Simulation summary

the reaction Al(CH3)F2* → AlF2* + CH3* on Mo(111) by rev-vdW-DF2 (remark: this method missed its lab check) => activation barrier from the adsorbed reactant 0.61 eV, energy of the transition state relative to the gas-phase reactant -2.41 eV